Computed values

one-shot HSE06 on r2SCAN+rVV10 orbitals and geometries run on a free-standing (101) film of 6 cation layers cut from polar orthorhombic (Pca21) Hf0.5Zr0.5O2, polar axis c, Hf and Zr in alternate planes, 1×2 cell, with 1 × (O²⁻ added on the positive face and O²⁻ taken off on the negative face) per 74 Å² cell (remark: not checked against measurements; the k-mesh can miss a band edge) finished: χ (bulk CBM, P⁺ surface) = 2.13 eV, electron affinity (EA) based on the bulk conduction band edge, on the face with negative polarisation charge = 1.55 eV
r2SCAN+rVV10 run on vacuum-separated HfO2 (110) slab containing 8 cation layers and constructed from the monoclinic structure (space group P21/c), +1.5% equibiaxial strain, adsorbate-free (remark: not checked against measurements; the k-mesh can miss a band edge) finished: χ (bulk CBM, two-surface average) = 1.63 eV
one-shot HSE06 on r2SCAN+rVV10 orbitals and geometries run on vacuum-separated ZrO2 (-111) slab containing 8 cation layers and constructed from the monoclinic structure (space group P21/c), pristine surface (remark: not checked against measurements; the k-mesh can miss a band edge) finished: χ (bulk CBM, two-surface average) = 2.59 eV
one-shot HSE06 on r2SCAN+rVV10 orbitals and geometries run on a free-standing (100) film of 6 cation layers cut from brookite (Pbca) TiO2, indexed on a 9.2 × 5.4 × 5.1 Å cell, at -2% biaxial strain, bare (remark: not checked against measurements; one-shot gaps come out too wide in this compound; the k-mesh can miss a band edge) finished: average electron affinity (EA) of the top and bottom surfaces = 4.43 eV, computed electronic band gap (counting any surface states) = 4.31 eV